Calculated properties

Within PBEsol, hexagonal Fe3Sn in P6_3/mmc is found to have a unit cell dimension a of 5.352 Å, a c-axis lattice parameter of 4.254 Å, a density ρ of 9.011 g/cm^3, a mean nearest-neighbour (NN) spacing of 2.500 Å and a shortest nearest-neighbor distance of 2.440 Å. In experiments on Fe3Sn (P63/mmc), a = 5.458, c = 4.361 Å (Ni3Sn type (D0_19), X-ray diffraction).